Simulation summary

According to r2SCAN+rVV10, the band of the bend of OH bonded to Si (mixed with the umbrella of CH3 bonded to Si; the higher in wavenumber of 2 such; one mode per cell) at the reacting site after the step O-H* + SiMe2(NMe2)2 → O-SiMe2(NMe2)* + HNMe2 on α-cristobalite SiO₂(101) with a single-silanol density of 4.9 nm⁻² (cell area 1.6 nm²) (remark: the product may have lower forms) has a weight of the assigned motion in the band of 51 %. According to r2SCAN+rVV10, the ligand transfer F* + B(CH3)3 → CH3* + BF(CH3)2, which hands CH3 to a top Al atom (originally bonded to 3 O and 3 F) on fluorinated α-Al₂O₃(0001), θ(F) = 15.3 nm⁻² (1.37 nm² surface cell) (remark: this method missed its lab check on barriers; a surface atom is also pulled from its site) has an activation energy from the adsorbed state of 2.88 eV, a TS energy relative to separated reactants of 2.57 eV and an activation energy of the reverse reaction, measured from the adsorbed products of 0.51 eV. At the rev-vdW-DF2//r2SCAN+rVV10 level, the reaction CaI* + F* + SiI4(g) → CaI2* + SiFI3(g) at a top Ca atom (originally bonded to 7 F) on CaF₂ (111) (1.52 nm² surface cell) (remark: not checked against measurements; a state may be metastable) shows a ΔE of ligand uptake of -0.36 eV. At the r2SCAN with HSE06 band edges + a polaron self-interaction correction level, Ca on Al's site in ScAl7N8 (Cm) (an ordered alloy, on the 2a site with 4 N neighbours at a mean 1.91 Å) (remark: such peaks were too low in GaN; this method missed its lab check on levels) shows an emission peak energy for radiative electron capture in charge state 0 of 3.30 eV. At the r2SCAN+rVV10 level, the band of the antisymmetric stretch of H bonded to B and Ru (mixed with the symmetric stretch of H bonded to B and Ru; the lower in wavenumber of 2 such; one mode per cell) at the reacting site after the step BH3 → BH2* + H* on bare Ru(0001) (1.0 nm² cell) (remark: the product may have lower forms) shows a weight of the assigned motion in the band of 71 %. At the HISS + one-dimensional multiphonon theory with HSE06 coupling level, substitutional Hf on the Si site adjacent to the O interstitial in β-silicon nitride (N↑ − N↓ equivalent to 1 μB at q = -1 and 0 μB at q = -2, higher-lying local minimum at q = -1) (remark: one charge is never the lowest (negative U); from an extrapolated curve; other routes probably dominate; such values missed their lab check badly, and real capture can be far faster) shows a σ_p(T = 300 K) for direct multiphonon capture of a hole at a defect of charge -2 of 6.1e-17 cm². According to r2SCAN, interstitial B at the coincidence interface of tetragonal MoSi2(110) with β-Si3N4(0001) (areal solute density 1/0.53 nm⁻², commensurate 3:1 surface cells, θ = 29.9°, ε(Si₃N₄) = 3.1%, 2.8%) (remark: not checked against measurements; an idealized interface, with no sites tried inside the Si3N4; the fracture surfaces are metastable; may not be fully relaxed) has a ΔE_FS of an interstitial solute, bulk MoSi₂ site to MoSi₂ fracture surface (negative if bound) of -1.28 eV. At the r2SCAN level, S diffusion along the Σ9 (221)[1-10] STGB in fcc Ir (remark: this method missed its lab check) shows an E_a along [1-10], with any defect formation energy included of 0.95 eV, an E_a along [11-4], with any defect formation energy included of 2.61 eV, a minimum activation energy over directions, referenced to bulk diffusion of -1.76 eV and a lowest grain-boundary diffusion activation energy relative to bulk, including the segregation energy of -3.32 eV. According to r2SCAN on HSE06 geometries, Ir on Zr's site in monoclinic ZrO2 (P21/c) (charge 0, spin 1/2, about C1 symmetry, nucleus: O with 1 Ir at 1.94 Å and 2 Zr at 2.07 to 2.19 Å, 1.94 Å from the atom with the most spin) (remark: in a test radical the isotropic part was over 25% off the all-electron value) has a ¹⁷O A_iso of -14.8 MHz and a ¹⁷O anisotropic hfi parameter (A∥ − a)/2 of -15.6 MHz. According to ωB97M-V without VV10//ωB97X-D3(BJ), gaseous Ge(NH2)(dmamp) (name: amido(1-dimethylamino-2-methyl-2-propoxo)germanium) (remark: not checked against measurements) has an orientationally averaged static electronic polarizability of 19.3 Å³. According to r2SCAN+rVV10, CF2 adsorbed on bare amorphous HfO2 (coverage 0.84 per nm², intact) (remark: one small patch, and a learned potential made the glass; at best metastable, as a reacted form is lower in r2SCAN+rVV10) has an adsorption-induced deformation energy of the surface of 0.74 eV, a distortion energy of the adsorbate, E_dist,ads of 0.21 eV, an E_int between the deformed adsorbate and surface of -3.22 eV, a nonlocal dispersion component of E_ads of -0.21 eV, a zero-point energy change upon adsorption (ΔZPE) of 0.10 eV and a largest harmonic wavenumber of the adsorbed species of 1097 cm-1. At the r2SCAN level, Al on Si's site next to F on C's site in 4H-SiC (P63mc) (in its lowest form at each charge) (remark: not checked against measurements) shows a P_min (q = 0), lowest principal value of the elastic dipole tensor P_ij (P > 0 for expansion) of -1.6 eV, an intermediate eigenvalue of the elastic dipole tensor in charge state 0 (positive for lattice expansion) of 9.0 eV and a largest eigenvalue of the defect force-dipole tensor at charge 0 (positive when the defect expands the lattice) of 23.4 eV. At the PBEsol level, the band of the up-and-down vibration of H bonded to three Rh (one mode per cell) at the reacting site before the step OMe* + H* → MeOH (earlier: MeOH dissociates at a bond to H) on adsorbate-free Rh(111) (cell area 1.0 nm²) (remark: not checked against measurements) shows an infrared band strength per cell for out-of-plane polarisation of 0.2 km/mol. According to HSE06 on r2SCAN geometries, an O atom (bonded to 3 Ga; 1.75 Å from the defect) at interstitial H (charge -1; as a hydroxyl; nearest metals Ga at 2.2 Å, Ga at 2.3 Å, Ga at 2.3 Å, Ga at 2.6 Å and Ga at 2.7 Å) in amorphous InGaO_x (In/Ga = 1/5) (remark: such values missed their lab check; a learned potential made the glass; metals trap two of the electrons, and in HSE06 such forms are almost never as stable as charge +1; includes a lasting rearrangement of the glass) has a ¹⁷O quadrupolar coupling constant C_Q of 4.58 MHz. At the HSE06 on r2SCAN geometries level, a Ga atom (bonded to 4 O; 3.65 Å from the defect) at an O vacancy holding one H (charge +1; as H on metal; the missing O was bonded to 3 Ga; nearest metals Ga at 1.8 Å, Ga at 2.2 Å, Ga at 2.3 Å, Ga at 3.1 Å and Ga at 3.6 Å) in amorphous Ga2O3 (remark: such values missed their lab check; a learned potential made the glass; the sign means little, as η is near 1) shows a C_Q(⁷¹Ga) of 16.6 MHz. According to optB88-vdW//rev-vdW-DF2, an adlayer of atomic O on Al-terminated D023-ZrAl3(110) (1.47 nm² cell) (remark: not checked against measurements; the surface itself rearranges) has an adsorbate formation energy averaged over the layer, 21.1 nm⁻², with the chemical potential set by O₂(g) of -4.79 eV and an adsorbate formation energy averaged over the layer, 21.8 nm⁻², with the chemical potential set by O₂(g) of -4.78 eV. At the r2SCAN with HSE06 band edges level, interstitial Ta in Ga7AlAs8 (F-43m) (an ordered alloy) (remark: a lower state may be missing; spin-orbit coupling matters here, and is left out; less sure for a partly filled d or f shell) shows a transition level ε(+2/+1) measured from the VBM of 0.77 eV, a transition level ε(+2/+1) measured down from the CBM of 0.72 eV, a transition level ε(+1/0) measured from the VBM of 1.20 eV and a transition level ε(+1/0) measured down from the CBM of 0.28 eV. According to harmonic transition-state theory on r2SCAN+rVV10//rev-vdW-DF2, MoOCl₃* → MoOCl₂* + Cl* on Mo(110) precovered with 10.7 NH/nm² (surface cell area 1.12 nm²) (remark: the same calculation in rev-vdW-DF2 missed its lab check on clean surfaces' barriers; the layer rearranges into a higher form than its reference, and a lower one may exist; it may split as it lands; may be too fast, as any rise to the separated fragments isn't counted) has a log10(k_1/s⁻¹), forward step, T = 200 °C of 8.4, a log10(k_1/s⁻¹), forward step, T = 300 °C of 9.1 and a log10(k_1/s⁻¹), forward step, T = 400 °C of 9.6. At the rev-vdW-DF2 level, the band of the O-H stretch of OH bonded to Zn (one mode per cell) at the reacting site after the step O-H* + HfCl4 → O-HfCl3* + HCl on hydroxylated wurtzite ZnO(0001), with 5.6 bridging OH per nm² (1.1 nm² cell) (remark: not checked against measurements; the slab has an unscreened polarization field; the product may have lower forms) shows an infrared band strength per cell for out-of-plane polarisation of 2.6 km/mol. At the r2SCAN with semicore states level, an In atom (bonded to 6 O at 2.16 to 2.31 Å) in amorphous InZnO_x (In/Zn = 1/3) (defect-free quenched configuration #6) (remark: such values missed their lab check, which had only other elements; a learned potential made the glass) shows a ¹¹⁵In NQCC (C_Q) of 94 MHz. According to transition-state theory on RPBE with r2SCAN+rVV10's prefactor, a single Pt adatom on uncoated NiAl(110) (remark: the same calculation in r2SCAN+rVV10 missed its lab check on barriers) has a rate constant k_hop(25 °C) per path, easiest direction of 48000 s⁻¹, a rate constant k_hop(100 °C) per path, easiest direction of 1.6e+06 s⁻¹, a rate constant k_hop(250 °C) per path, easiest direction of 9.1e+07 s⁻¹ and a rate constant k_hop(400 °C) per path, easiest direction of 8.4e+08 s⁻¹. At the r2SCAN level, a Ga atom (bonded to 4 O; 3.86 Å from the defect) at an O vacancy (charge +2; the missing O was bonded to 1 Ga and 2 Zn; nearest metals Zn at 1.9 Å, Ga at 2.4 Å, Zn at 2.4 Å, Ga at 2.7 Å and Zn at 2.8 Å) in amorphous GaZnO_x (Ga/Zn = 1/1) (remark: not checked against measurements; a learned potential made the glass; without the cell's charged background, about 0.2 eV higher per unit of positive charge; with the core hole its sign may differ) shows a Ga 1s BE shift (initial state only) vs. mean Ga BE of the defect-free film of 0.20 eV and a change in the atom's initial-state Ga 1s binding energy on introducing the defect of 0.34 eV. According to HSE06 on r2SCAN geometries, a Ga atom (bonded to 4 O; 2.87 Å from the defect) at an O vacancy (charge +2; the missing O was bonded to 2 Ga; nearest metals Ga at 2.2 Å, Ga at 2.7 Å, Ga at 2.9 Å, In at 3.4 Å and In at 3.5 Å) in amorphous In-Ga oxide (In:Ga = 1:2) (remark: such values missed their lab check; a learned potential made the glass; the sign means little, as η is near 1) has a C_Q(⁷¹Ga) of 35.8 MHz. According to r2SCAN+rVV10, the reaction SiF4(g) → SiF3* + F* (dissociative adsorption) at two bonded surface atoms (bare Ge and bare Ge) on otherwise H-covered Ge(110) (1.36 nm² cell) has a product-state bond length of the newly formed Si–Ge bond of 2.37 Å and a product-state bond length of the newly formed F–Ge bond of 1.77 Å.